{"compound": "rhombohedral B6C", "space_group": "R-3m, #166", "method": "HSE06 with spin–orbit coupling", "300 K conductivity-to-relaxation-time ratio (undoped) [×10¹⁸ per Ω m s]": 0.48, "600 K conductivity-to-relaxation-time ratio (undoped) [×10¹⁸ per Ω m s]": 4.2, "900 K conductivity-to-relaxation-time ratio (undoped) [×10¹⁸ per Ω m s]": 9.9}
{"compound": "monoclinic Cu3GaAl2Se6", "space_group": "C2, #5", "method": "HSE06 with spin–orbit coupling", "σ/τ (undoped, best-conducting axis, 900 K) [×10¹⁸ per Ω m s]": 4.2e-05, "relaxation-time-normalized conductivity at 900 K (undoped, second-highest principal value) [×10¹⁸ per Ω m s]": 4.2e-05, "σ/τ (no doping, third principal direction, T = 900 K) [×10¹⁸ per Ω m s]": 3.9e-05}
{"compound": "tetragonal Ag2SnF6", "space_group": "P42/mnm, #136", "method": "r2SCAN with spin–orbit coupling", "remark": "The undoped crystal's own electrons and holes change the coefficient by 10 μV/K or more up to 10¹⁸ per cm³ at 900 K, and the second set's often at heavier doping and lower temperature too. Those values hang on the gap, and on giving electrons and holes the same relaxation time. r2SCAN usually makes a gap too narrow. HSE06 gives these bands a gap of 3.17 eV; The holes are so heavy that they may hop rather than move in bands, which the calculation assumes", "900 K conductivity-to-relaxation-time ratio (undoped) [×10¹⁸ per Ω m s]": 0.00069}
{"compound": "orthorhombic HgCd2O3", "space_group": "Imm2, #44", "method": "HSE06 with spin–orbit coupling", "σ_c/τ (undoped, 300 K) [×10¹⁸ per Ω m s]": 0.0092, "σ_c/τ (undoped, 600 K) [×10¹⁸ per Ω m s]": 0.35, "σ_c/τ (undoped, 900 K) [×10¹⁸ per Ω m s]": 1.4}
{"compound": "tetragonal Ba2Sr2Bi2S", "space_group": "I4/mmm, #139", "method": "HSE06 with spin–orbit coupling", "300 K conductivity-to-relaxation-time ratio (undoped) [×10¹⁸ per Ω m s]": 1.3e-05, "600 K conductivity-to-relaxation-time ratio (undoped) [×10¹⁸ per Ω m s]": 0.012, "900 K conductivity-to-relaxation-time ratio (undoped) [×10¹⁸ per Ω m s]": 0.14}
{"compound": "trigonal Sr3Te2S", "space_group": "P-3m1, #164", "method": "HSE06 with spin–orbit coupling", "intrinsic a-axis conductivity normalised by the relaxation time τ at 900 K [×10¹⁸ per Ω m s]": 1.3e-05, "σ_c/τ (undoped, 900 K) [×10¹⁸ per Ω m s]": 8.5e-06}
{"compound": "orthorhombic PbZrS3", "space_group": "Pnma, #62", "method": "HSE06 with spin–orbit coupling", "900 K conductivity-to-relaxation-time ratio (undoped) [×10¹⁸ per Ω m s]": 4.8e-05}
{"compound": "monoclinic BaAgBiSe3", "space_group": "P21/m, #11", "method": "r2SCAN with spin–orbit coupling", "remark": "The undoped crystal's own electrons and holes change the coefficient by 10 μV/K or more up to 10¹⁸ per cm³ at 600 K and up to 10¹⁹ at 900 K, and the second set's often at heavier doping and lower temperature too. Those values, of which some even have their sign reversed, hang on the gap, and on giving electrons and holes the same relaxation time. r2SCAN usually makes a gap too narrow. HSE06 gives these bands a gap of 1.00 eV", "300 K conductivity-to-relaxation-time ratio (undoped) [×10¹⁸ per Ω m s]": 1.9e-05}